{"compound": "Pb2ZnO2I2", "space_group": "C2/m", "method": "DFT-r2SCAN", "ε∞ (r2SCAN)": 6.17}